Within r²SCAN, Au6TiY (P1) is found to have a theoretical band gap of 0.0 eV.
Mg2Mn2S3Te (R3m) was studied in HSE, where its maximum atom-resolved spin moment equals 4.540 μB.
SnPt4SSe9 (P3m1) was studied in HSE, where its theoretical band gap equals 0.0 eV.
Within HSE, B4Co2Mn (Immm) (remark: doubtful: it includes the strain energy of another functional's geometry) is found to have an E_form of -0.1 eV/atom.
Within LDA, RbLiCdSe2 (I-4m2) is found to have a bulk elastic modulus of 28 GPa.
Mo3Te8W (Imm2) (+1.5% (010) biaxial strain) was studied in r2SCANh, where its theoretical band gap equals 1.2 eV.
Cu2GaPd4Y (R-3m) was studied in WC, where its average DOS within approximately ±0.2 eV of the Fermi level equals 0.440 states/eV per atom.
YbI2 (Pnma) was studied in GGA-PBEsol, where its ρ equals 6.563 g cm⁻³, its avg. NN distance rNN equals 3.126 Å and its average distance from the Yb site to its 7 nearest neighbors equals 3.182 Å. In experiments on YbI2 (hexagonal, P-3m1), the density is 5.8 g/cm³.
Within GGA-PBEsol, Br2Pb3Te2 (C2/m) is found to have a min. optical phonon freq. at Γ (imag. as negative) of 38.83 cm-1.
Within r²SCAN, SbTi3 (Pm-3n) (-1.6% (001) biaxial strain) is found to have a ρ of 6.374 g cm⁻³, an avg. NN distance rNN of 2.643 Å, a shortest Ti–X distance (X in the first shell) of 2.535 Å, a maximum distance from Ti to its first-shell neighbors of 3.207 Å and an ε⊥ (normal to the (001) plane) of 1.143 %.
Within GGA-PBEsol, LuSe4Ta (P2/c) is found to have a theoretical band gap of 0.4 eV.
Within GGA-PBEsol, MnNi4Pt3 (P4/mmm) (remark: not the ground state) is found to have a magnetic moment per atom of 0.8 μB/atom.
Within MACE-MPA-0 (machine-learned potential), HfMnSb (P4/nmm) is found to have a min. optical phonon freq. at Γ (imag. as negative) of 63.53 cm-1.
Within LDA+SOC, an isolated sheet of MoO6W (under an in-plane biaxial strain of +1.6%) is found to have a theoretical band gap of 1.7 eV.
La4Ni8AgHgSb6 (I-42m) was studied in PBEsol+DMFT, where its theoretical band gap equals 0.0 eV.
Within SevenNet-0 (machine-learned potential), RbIn3I4 (Cmmm) (remark: without LO-TO splitting) is found to have a top zone-centre optical mode of 73 cm-1.